At the r2SCAN+D3(BJ)-ATM level, BeMg$_3$Te$_4$ (Cm) (remark: doubtful: it includes the strain energy of another functional's geometry) shows an E$_f$ of -0.85 eV/atom.

According to r2SCAN+SOC, WZr3C4 (Amm2) has an E$_f$ of -0.26 eV/atom.

At the HSE06 level, Hg2ZnSe2Te (I-4m2) shows an E$_f$ of -0.45 eV/atom.

At the MS-PBEl level, BaAuIn$_2$Si (I4mm) shows an E$_f$ of -0.48 eV/atom.

According to PBEsol, PbLu$_2$O$_4$ (Cmcm) has an E$_f$ of -2.80 eV/atom.

At the PET-OMat-S (machine-learned potential) level, ScRhAu2 (P4/mmm) shows an E$_f$ of -0.69 eV/atom.

At the HSE06 level, Na4CuI5 (Immm) shows an E$_f$ of -1.20 eV/atom.

At the r2SCAN level, RbCdAsBr$_3$Cl$_3$ (P1) shows an E$_f$ of -1.21 eV/atom.

According to HSE06, ordered HgS$_{0.75}$Te$_{0.25}$ (Amm2) has an E$_f$ of -0.19 eV/atom.

At the SevenNet-l3i5 (machine-learned potential) level, BaCaCdSe3 (Cmcm) shows an E$_f$ of -1.54 eV/atom.

At the SCAN+rVV10 level, Ca$_2$NH (calcium nitride hydride) (P-3m1) shows an E$_f$ of -0.91 eV/atom.

At the SG4 level, Li$_2$TiCl$_6$ (R-3) (remark: doubtful: it includes the strain energy of another functional's geometry) shows an E$_f$ of -1.64 eV/atom.

According to r2SCAN+D4+SOC, ordered BaAs$_{0.25}$P$_{2.75}$ (P1) has an E$_f$ of -0.82 eV/atom.

At the MACE-MPA-0 (machine-learned potential) level, BaAlZn$_2$ (Fm-3m) shows an E$_f$ of -0.03 eV/atom.

According to HSE06, SrHfPd$_2$ (P4/mmm) has an E$_f$ of -0.71 eV/atom.

According to PET-OMat-S (machine-learned potential), CSi$_{13}$ (R3m) has an E$_f$ of 0.13 eV/atom.